Calculated properties

With r2SCAN on r2SCAN+rVV10 geometries, we obtain for a C atom (bonded to O and 2 C, and to O of the surface) of intact adsorbed hexafluoroacetylacetone (enol) on clean α-Al2O3(0001) surface (coverage 0.73 × 10¹⁴ cm⁻²) (remark: at best metastable, as a reacted form is lower; a bond of the surface opens) a net Bader charge of the carbon atom in the ground state of 1.12 e, a Bader charge of C with the core hole (hole charge included) of -0.01 e and an increase in the adsorbate's Bader electron population with the core hole (an overestimate of the charge transfer) of 0.56.

Calculations on a C atom (bonded to 2 H and 2 C; one of 2 alike) of intact adsorbed BuNH2 on a-HfO2 (6.7 OH/nm²) (coverage 0.84 × 10¹⁴ cm⁻²) with r2SCAN on r2SCAN+rVV10 geometries (remark: one small patch, and a learned potential made the glass) yield a net Bader charge of the carbon atom in the ground state of 0.07 e, a Bader charge of C with the core hole (hole charge included) of -1.07 e and an increase in the adsorbate's Bader electron population with the core hole (an overestimate of the charge transfer) of 0.09.

Calculations on a C atom (bonded to 3 H and Pt; 6.3 Å above the adsorbate-free surface's top heavy atom) of intact adsorbed Pt(MeCp)Me3 on adsorbate-free CoSi2(111) cut to expose an intact Si-Co-Si sandwich layer (coverage 0.91 × 10¹⁴ cm⁻²) with r2SCAN on r2SCAN+rVV10 geometries (remark: a charge-transfer final state, so the main line may lie higher) yield a Bader charge of C with the core hole (hole charge included) of -1.05 e and an increase in the adsorbate's Bader electron population with the core hole (an overestimate of the charge transfer) of 0.79.

Calculations on a C atom (bonded to 3 H and N; one of 6 alike) of intact adsorbed ZrCp(NMe2)3 on amorphous Si3N4 slab terminated by NH2 (4.3 nm⁻²) and NH (4.3 nm⁻²) (coverage 0.86 × 10¹⁴ cm⁻²) with r2SCAN on r2SCAN+rVV10 geometries (remark: one small patch, and a learned potential made the glass; the surface is metastable, as it has a lower form; partly dissociated, with a bond stretched by over 18%; a bond of the surface opens) yield a net Bader charge of the carbon atom in the ground state of 0.32 e, a Bader charge of C with the core hole (hole charge included) of -0.75 e, an increase in the adsorbate's Bader electron population with the core hole (an overestimate of the charge transfer) of 0.11 and a spread of the C 1s initial-state shifts across like atoms (highest minus lowest) of 0.31 eV.

Calculations on a C atom (in C5H9N2, which has no bond to the surface; bonded to 3 H and N; one of 2 alike) of reacted 1,3-dimethylimidazol-2-ylidene (turned into C5H9N2 (with H from the slab, with no bond to the surface)) on (0001) surface of 4H-SiC with every top-layer Si atom terminated by a single OH (coverage 1.02 × 10¹⁴ cm⁻²) with r2SCAN on r2SCAN+rVV10 geometries (remark: an idealized termination; other products may be lower) yield a net Bader charge of the carbon atom in the ground state of 0.33 e, a Bader charge of C with the core hole (hole charge included) of -0.75 e, an increase in the adsorbate's Bader electron population with the core hole (an overestimate of the charge transfer) of 0.08 and a spread of the C 1s initial-state shifts across like atoms (highest minus lowest) of 0.18 eV.

Calculations on a C atom (in C5H7O2; bonded to O and 2 C; one of 2 alike) of reacted acetylacetone (enol) (split into C5H7O2 (on Mg) and H (on O)) on bare MgO(100) (coverage 0.71 per nm²) with r2SCAN on r2SCAN+rVV10 geometries (remark: other products may be lower) yield a net Bader charge of the carbon atom in the ground state of 0.74 e.

Calculations on a C atom (in CH3AlCl; bonded to 3 H and Al) of reacted AlMe2Cl (split into CH3AlCl (on Mo and O) and CH3 (on Mo)) on Mo(110), with half a layer of O in threefold hollows (2×1) (coverage 0.89 per nm²) with r2SCAN on r2SCAN+rVV10 geometries (remark: other products may be lower; the hole is probably overscreened in this small cell) yield a Bader charge of C with the core hole (hole charge included) of -1.36 e and an increase in the adsorbate's Bader electron population with the core hole (an overestimate of the charge transfer) of 0.31.

With r2SCAN on r2SCAN+rVV10 geometries, we obtain for a C atom (bonded to 3 H and Al; one of 3 alike) of intact adsorbed AlMe3 on SiO2(0001) (α-quartz, 9.7 geminal silanols/nm²) (coverage 0.70 × 10¹⁴ cm⁻²) a net Bader charge of the carbon atom in the ground state of -0.68 e, a Bader charge of C with the core hole (hole charge included) of -1.35 e, an increase in the adsorbate's Bader electron population with the core hole (an overestimate of the charge transfer) of 0.06 and a spread of the C 1s initial-state shifts across like atoms (highest minus lowest) of 0.52 eV.